r²SCAN on r²SCAN+rVV10 geometries predicts that the adsorbed product of the step O-H* + O-AlEt2* → (O)2AlEt* + C2H6 (earlier: AlEt3 monomer binds at O-H and loses Et as C2H6) on hydroxylated α-Al2O3(0001), with 15.3 bridging OH per nm² (coverage 0.73 per nm²) (remark: the product may have lower forms) has a change in the vacuum energy level from the adsorbate-free to the adsorbate-covered surface of 0.37 eV.

r²SCAN gives an interstitial O2 molecule in amorphous In2O3 (at a site beside a void where it rests at charge 0 as a triplet O2 molecule, with O bonded to no metal, and O bonded to In at 2.62 Å, Fermi level at the conduction band minimum, against O2 gas) (remark: a learned potential made the glass; not checked against measurements, and a related check on crystals missed; without dispersion; one site in one model) a formation energy in charge state 0 of 0.89 eV and a formation energy in charge state -2 of 0.72 eV.

PBEsol gives the Σ3 (111)[11̄0] symmetric tilt grain boundary in CsCl-type RuAl with interstitial C (one impurity atom per 0.62 nm²) (remark: not checked against measurements) a ground-state-site segregation energy from an interstitial site in bulk RuAl (negative if energetically favourable) of 0.28 eV.

scalar-relativistic r²SCAN gives an isolated pair of neutral Co and Nb atoms (lowest electronic state found, the interaction energy over the bare nuclei's repulsion) (remark: not checked against measurements; r2SCAN's free Co atom has a configuration that isn't the lowest in CCSD(T)) a φ(r = 1.5 Å) of 0.000309, a φ(r = 1.6 Å) of 4.34e-05, a φ(r = 1.8 Å) of -0.000196 and a φ(r = 2 Å) of -0.000288.

scalar-relativistic CCSD(T) gives an isolated pair of neutral O and Sb atoms (lowest electronic state found, head-on collision, by centre-of-mass energy) (remark: not checked against measurements) a minimum interatomic separation R_min in a collision at 1000 eV of 0.4706 Å and a minimum interatomic separation R_min in a collision at 3000 eV of 0.3035 Å.

RPBE//rev-vdW-DF2 predicts that the reaction CH2C* → CH2* + C* on Al-terminated γ-TiAl(110) has an activation energy from the adsorbed reactant of 1.46 eV.

PBEsol predicts that the band of the bend of SiH bonded to three Si (2 modes per cell) at the reacting site after the step AsH3(g) → AsH2* + H* (at the two atoms of one dimer (bare Si and bare Si)) on bare Si(001) slab with the (2×1) reconstruction (lateral cell size 2.4 nm²) (remark: not checked against measurements; the product may have lower forms; rough, from few k-points) has an IR intensity per cell summed over both in-plane directions of 810 km/mol.

RPBE gives Al₃Ni₅ (Cmmm) (a < b setting) (remark: not checked against measurements) a Schottky defect formation energy per formula unit, non-interacting defects of 8.69 eV, an antisite pair formation energy (non-interacting defects) of 0.83 eV, a Ni Frenkel pair formation energy for well-separated defects of 4.29 eV and an Al Frenkel pair formation energy for well-separated defects of 5.38 eV.

r²SCAN+rVV10//rev-vdW-DF2 predicts that an adlayer of NH on Si-terminated hexagonal MoSi2(10-11) (1.07 nm² cell) (remark: not checked against measurements; the surface itself rearranges; lies above a mixture of thinner and denser layers in rev-vdW-DF2; may be far too high, as forms that rebuild the surface were set aside) has an adlayer formation energy per adsorbate at 16.9/nm², with gaseous NH₃ and H₂ as reference states of -0.28 eV.

non-spin-polarized r²SCAN+rVV10//rev-vdW-DF2 in VASP predicts that the surface reaction CH₂OH(ads) → CH₂(ads) + OH(ads) on IrAl(110) (remark: the same calculation in rev-vdW-DF2 missed its lab check; these minima needn't be the lowest) has a forward barrier height from the neighbouring reactant-side minimum to the transition state of 0.400 eV and a reverse activation energy relative to the adjacent product-side local minimum of 0.481 eV.

RPBE gives Cu occupying a Si site at the coincidence-site-lattice Σ5 (310)[001] symmetric tilt boundary in fluorite CoSi₂ (one impurity atom per 0.89 nm²) (remark: not checked against measurements) a segregation energy at the most stable site, relative to a substitutional site in bulk CoSi₂ (negative = favorable segregation) of -1.04 eV.

CCSD(T)//ωB97X-D3(BJ) predicts that F⁺ fragment ion production via e⁻ + CF₃I → CF₂I + F⁺ + 2e⁻ in the gas phase has a reaction threshold energy from thermochemistry at 0 K of 22.45 eV.